{"compound": "first intermediate in the aqueous cleavage of the Si-N bond of Si(NH2)2-NH in the ring Si(NH2)2NH(SiH2NH)2 (a cluster model of silicon nitride) by F⁻", "system": "3 further explicit waters, etchant at 1 mol/L, associative path; at this point: adduct", "method": "B3LYP-D4/C-PCM", "Si-N distance (bond to the leaving group) [Å]": 1.756, "Si-F distance (new bond) [Å]": 1.850, "angle between the new bond and the bond to the leaving group [degrees]": 87}
{"compound": "the second intermediate in the aqueous cleavage of the Si-N bond of Si(OH)3-NHSiH3 (a cluster model of silicon nitride) by F⁻", "system": "3 further explicit waters, etchant at 1 mol/L, associative path; at this point: adduct", "method": "B3LYP-D4/C-PCM", "Si-N distance (bond to the leaving group) [Å]": 2.039, "Si-F distance (new bond) [Å]": 1.705, "angle between the new bond and the bond to the leaving group [degrees]": 174}
{"compound": "second transition state in the aqueous cleavage of the Si-N bond of Si(NH2)2(OH)-NH2 (a cluster model of silicon nitride) by F⁻", "system": "3 further explicit waters, etchant at 1 mol/L, associative path; at this point: H transfer", "method": "B3LYP-D4/C-PCM", "Si-N distance (bond to the leaving group) [Å]": 1.882, "magnitude of the imaginary frequency [cm-1]": 942}
{"compound": "first transition state in the aqueous cleavage of the Si-N bond of Si(NH2)2-NH in the ring Si(NH2)2NH(SiH2NH)2 (a cluster model of silicon nitride) by H3PO4", "system": "3 further explicit waters, etchant at 1 mol/L, associative path; at this point: Si-O forms", "method": "B3LYP-D4/C-PCM", "Si-N distance (bond to the leaving group) [Å]": 1.708, "magnitude of the imaginary frequency [cm-1]": 78, "Si-O distance (forming bond) [Å]": 2.437, "angle between the forming bond and the bond to the leaving group [degrees]": 88}
{"compound": "second intermediate in the aqueous cleavage of the Si-N bond of Si(OH)2F-NHSiH3 (a cluster model of silicon nitride) by F⁻", "system": "3 further explicit waters, etchant at 1 mol/L, associative path; at this point: adduct", "method": "B3LYP-D4/C-PCM", "Si-N distance (bond to the leaving group) [Å]": 1.984}
{"compound": "second transition state (TS2) in the mechanism by which HF cleaves the Si–N bond of Si(NH2)3-NHSi(CH3)3 (a cluster representing SiCN) in water", "system": "3 further explicit waters, etchant at 1 mol/L, associative path; at this point: H transfer", "method": "B3LYP-D4/C-PCM", "Si-N distance (bond to the leaving group) [Å]": 1.825, "magnitude of the imaginary frequency [cm-1]": 715}
{"compound": "second intermediate in the aqueous cleavage of the Si-N bond of Si(NHSiH3)2(OH)-NHSiH3 (a cluster model of silicon nitride) by water (helped by NH4⁺)", "system": "3 further explicit waters, etchant at 1 mol/L, associative path; at this point: adduct", "method": "B3LYP-D4/C-PCM", "Si-N distance (bond to the leaving group) [Å]": 2.130}
{"compound": "fourth transition state in the aqueous cleavage of the Si-N bond of Si(NH2)F2-N(SiH3)2 (a cluster model of silicon nitride) by HF", "system": "3 further explicit waters, etchant at 1 mol/L, associative path; at this point: Si-N breaks", "method": "B3LYP-D4/C-PCM", "Si-N distance (bond to the leaving group) [Å]": 2.613, "magnitude of the imaginary frequency [cm-1]": 73}
{"compound": "the reactant complex of the gas-phase reaction NH3 + cyclo[OSiH2OSiH2] → NH2SiH2OSiH2OH", "system": "singlet; second reactant: a molecular model of a siloxane ring of two Si; surface modeled: silica", "method": "ωB97X-D3(BJ)", "Si-N distance (bond that the reaction forms) [Å]": 2.16, "Si-N Mayer bond order (bond that the reaction forms)": 0.43}
{"compound": "reactant complex of the gas-phase reaction Si(CH3)2(N(CH3)2)2 + HOSiH2OSiH2OH → Si(CH3)2(N(CH3)2)(OSiH2OSiH2OH) + HN(CH3)2", "system": "singlet; path: proton relay through the neighboring OH; second reactant: a molecular model of a pair of neighbouring silanols; surface modeled: silica", "method": "ωB97X-D3(BJ)", "Si-N distance (bond that the reaction breaks) [Å]": 1.75, "Si-N Mayer bond order (bond that the reaction breaks)": 0.97, "H-O distance (bond that the reaction breaks) [Å]": 0.99, "H-O Mayer bond order (bond that the reaction breaks)": 0.86, "Si-O distance (bond that the reaction forms) [Å]": 3.91, "Si-O Mayer bond order (bond that the reaction forms)": 0.00}
{"compound": "fifth transition state in the aqueous cleavage of the Si-N bond of Si(NH2)2F-NHSiH3 (a cluster model of silicon nitride) by water", "system": "3 further explicit waters, in pure water, associative path; at this point: Si-N breaks", "method": "B3LYP-D4/C-PCM", "remark": "the vibrations don't confirm a saddle", "Si-N distance (bond to the leaving group) [Å]": 2.582, "magnitude of the imaginary frequency [cm-1]": 12}
{"compound": "the fourth transition state in the aqueous cleavage of the Si-N bond of Si(NH2)3-N(SiH3)2 (a cluster model of silicon nitride) by water (helped by NH3)", "system": "3 further explicit waters, etchant at 1 mol/L, associative path; at this point: H transfer", "method": "B3LYP-D4/C-PCM", "Si-N distance (bond to the leaving group) [Å]": 1.972, "magnitude of the imaginary frequency [cm-1]": 1162}
{"compound": "second transition state in the aqueous cleavage of the Si-N bond of Si(NH2)2F-NHSiH3 (a cluster model of silicon nitride) by HO2⁻ (keeping its O-O bond)", "system": "3 further explicit waters, etchant at 1 mol/L, associative path; at this point: H transfer", "method": "B3LYP-D4/C-PCM", "Si-N distance (bond to the leaving group) [Å]": 1.944, "magnitude of the imaginary frequency [cm-1]": 913}
{"compound": "the second intermediate in the aqueous cleavage of the Si-N bond of Si(OSiH3)2(NH2)-NHSiH3 (a cluster model of silicon oxynitride) by HF", "system": "3 further explicit waters, etchant at 1 mol/L, associative path; at this point: adduct", "method": "B3LYP-D4/C-PCM", "Si-N distance (bond to the leaving group) [Å]": 1.765, "Si-F distance (new bond) [Å]": 1.737, "angle between the new bond and the bond to the leaving group [degrees]": 176}
{"compound": "the third transition state in the aqueous cleavage of the Si-N bond of Si(NH2)2F-NHSiH3 (a cluster model of silicon nitride) by HF2⁻", "system": "3 further explicit waters, etchant at 1 mol/L, associative path; at this point: H transfer", "method": "B3LYP-D4/C-PCM", "Si-N distance (bond to the leaving group) [Å]": 1.906, "magnitude of the imaginary frequency [cm-1]": 1018}
{"compound": "second intermediate in the aqueous cleavage of the Si-N bond of SiF3-N(SiH3)2 (a cluster model of silicon nitride) by HF with H3O⁺", "system": "3 further explicit waters, etchant at 1 mol/L, its parts already together, associative path; at this point: adduct", "method": "B3LYP-D4/C-PCM", "Si-N distance (bond to the leaving group) [Å]": 1.948}
{"compound": "first intermediate in the aqueous cleavage of the Si-N bond of Si(NH2)3-NHSiF3 (a cluster model of silicon nitride) by water", "system": "3 further explicit waters, in pure water, associative path; at this point: adduct", "method": "B3LYP-D4/C-PCM", "Si-N distance (bond to the leaving group) [Å]": 1.749, "Si-O distance (new bond) [Å]": 2.006, "angle between the new bond and the bond to the leaving group [degrees]": 88}
{"compound": "the first transition state in the aqueous cleavage of the Si-N bond of Si(NHSiH3)2(NH2)-NH2 (a cluster model of silicon nitride) by HF", "system": "3 further explicit waters, etchant at 1 mol/L, associative path; at this point: Si-F forms", "method": "B3LYP-D4/C-PCM", "Si-N distance (bond to the leaving group) [Å]": 1.714, "magnitude of the imaginary frequency [cm-1]": 93, "Si-F distance (forming bond) [Å]": 2.439, "angle between the forming bond and the bond to the leaving group [degrees]": 78}
{"compound": "the second intermediate in the aqueous cleavage of the Si-N bond of Si(OSiH3)2(NH2)-NHSiH3 (a cluster model of silicon oxynitride) by acid hydrolysis with H3O⁺", "system": "3 further explicit waters, etchant at 1 mol/L, associative path; at this point: adduct", "method": "B3LYP-D4/C-PCM", "Si-N distance (bond to the leaving group) [Å]": 1.724}
{"compound": "first transition state in the aqueous cleavage of the Si-N bond of Si(NH2)(OH)2-NH2 (a cluster model of silicon nitride) by F⁻", "system": "3 further explicit waters, etchant at 1 mol/L, associative path; at this point: Si-F forms", "method": "B3LYP-D4/C-PCM", "Si-N distance (bond to the leaving group) [Å]": 1.732, "magnitude of the imaginary frequency [cm-1]": 154, "Si-F distance (forming bond) [Å]": 2.376, "angle between the forming bond and the bond to the leaving group [degrees]": 81}
{"compound": "second intermediate in the aqueous cleavage of the Si-N bond of Si(OSiH3)(NH2)2-NHSiH3 (a cluster model of silicon oxynitride) by HF with H3O⁺", "system": "3 further explicit waters, etchant at 1 mol/L, its parts already together, associative path; at this point: adduct", "method": "B3LYP-D4/C-PCM", "Si-N distance (bond to the leaving group) [Å]": 1.706, "Si-F distance (new bond) [Å]": 1.729, "angle between the new bond and the bond to the leaving group [degrees]": 91}
{"compound": "first intermediate in the aqueous cleavage of the Si-N bond of Si(NH2)3-NHSi(OH)3 (a cluster model of silicon nitride) by water", "system": "3 further explicit waters, in pure water, associative path; at this point: adduct", "method": "B3LYP-D4/C-PCM", "Si-N distance (bond to the leaving group) [Å]": 1.754, "Si-O distance (new bond) [Å]": 1.758, "angle between the new bond and the bond to the leaving group [degrees]": 93}
{"compound": "the third transition state in the aqueous cleavage of the Si-N bond of Si(NH2)(OH)2-N(SiH3)2 (a cluster model of silicon nitride) by HF with H3O⁺", "system": "3 further explicit waters, etchant at 1 mol/L, its parts already together, associative path; at this point: Si-N breaks", "method": "B3LYP-D4/C-PCM", "Si-N distance (bond to the leaving group) [Å]": 2.454, "magnitude of the imaginary frequency [cm-1]": 164}
{"compound": "second intermediate in the aqueous cleavage of the Si-N bond of Si(SiH3)(NH2)2-NHSiH3 (a cluster model of silicon-rich nitride) by HF2⁻", "system": "3 further explicit waters, etchant at 1 mol/L, associative path; at this point: adduct", "method": "B3LYP-D4/C-PCM", "Si-N distance (bond to the leaving group) [Å]": 1.848}
{"compound": "first intermediate in the aqueous cleavage of the Si-N bond of Si(NH2)3-NHSiF3 (a cluster model of silicon nitride) by acid hydrolysis with H3O⁺", "system": "3 further explicit waters, etchant at 1 mol/L, associative path; at this point: adduct", "method": "B3LYP-D4/C-PCM", "Si-N distance (bond to the leaving group) [Å]": 1.762, "Si-O distance (new bond) [Å]": 1.888, "angle between the new bond and the bond to the leaving group [degrees]": 87}
{"compound": "third intermediate in the aqueous cleavage of the Si-N bond of Si(NH2)2F-NHSiH3 (a cluster model of silicon nitride) by water (helped by NH4⁺)", "system": "3 further explicit waters, etchant at 1 mol/L, associative path; at this point: adduct", "method": "B3LYP-D4/C-PCM", "Si-N distance (bond to the leaving group) [Å]": 1.732, "Si-O distance (new bond) [Å]": 1.693, "angle between the new bond and the bond to the leaving group [degrees]": 119}
{"compound": "the fourth intermediate in the aqueous cleavage of the Si-N bond of Si(NH2)3-N(SiH3)2 (a cluster model of silicon nitride) by water (helped by HF)", "system": "3 further explicit waters, etchant at 1 mol/L, associative path; at this point: adduct", "method": "B3LYP-D4/C-PCM", "Si-N distance (bond to the leaving group) [Å]": 1.831}
{"compound": "gas-phase conversion of SiH2Cl2 to SiHCl2NHC(CH3)3 via protonolysis by (CH3)3CNH2 with release of H2", "method": "ωB97X-D3(BJ)", "Si-N distance (new bond in the first product) [Å]": 1.69, "Si-N Mayer bond order (new bond in the first product)": 1.25, "Hirshfeld charge on the Si in the first product [e]": 0.37, "H-H distance (new bond in the second product) [Å]": 0.76, "H-H Mayer bond order (new bond in the second product)": 1.00}
{"compound": "third transition state in the aqueous cleavage of the Si-N bond of Si(NH2)3-NHSiH3 (a cluster model of silicon nitride) by HF2⁻ with NH4⁺", "system": "3 further explicit waters, etchant at 1 mol/L, its parts already together, associative path; at this point: H transfer", "method": "B3LYP-D4/C-PCM", "Si-N distance (bond to the leaving group) [Å]": 2.029, "magnitude of the imaginary frequency [cm-1]": 1092}
{"compound": "second transition state in the aqueous cleavage of the Si-N bond of Si(NH2)F2-N(SiH3)2 (a cluster model of silicon nitride) by HF with H3O⁺", "system": "3 further explicit waters, etchant at 1 mol/L, its parts already together, associative path; at this point: Si-O forms", "method": "B3LYP-D4/C-PCM", "Si-N distance (bond to the leaving group) [Å]": 1.724, "magnitude of the imaginary frequency [cm-1]": 72, "Si-O distance (forming bond) [Å]": 2.951, "angle between the forming bond and the bond to the leaving group [degrees]": 174}
{"compound": "the third intermediate in the aqueous cleavage of the Si-N bond of Si(NH2)F2-N(SiH3)2 (a cluster model of silicon nitride) by F⁻", "system": "3 further explicit waters, etchant at 1 mol/L, associative path; at this point: adduct", "method": "B3LYP-D4/C-PCM", "Si-N distance (bond to the leaving group) [Å]": 2.005, "Si-O distance (new bond) [Å]": 1.730, "angle between the new bond and the bond to the leaving group [degrees]": 91}
{"compound": "first intermediate in the aqueous cleavage of the Si-N bond of SiH2(NH2)-NHSiH3 (a cluster model of hydrogen-rich nitride or polysilazane) by HF2⁻", "system": "3 further explicit waters, etchant at 1 mol/L, associative path; at this point: adduct", "method": "B3LYP-D4/C-PCM", "Si-N distance (bond to the leaving group) [Å]": 1.745, "Si-F distance (new bond) [Å]": 1.738, "angle between the new bond and the bond to the leaving group [degrees]": 92}